DFT results

optB88-vdW gives Si_Sb in TiV5Sb2 (space group P-4m2, tetragonal) (sublattice concentration 1/8) a density of states within about 0.4 eV of the Fermi level of 1.162 states/eV per atom.